Computed values

| Compound | Symmetry | Method | Mean distance from Cd to its nearest neighbour [Å] |
|---|---|---|---|
| triclinic ordered Zr₄Zn₀.₅Cd₁.₅O | P1 | r2SCAN | 2.687 |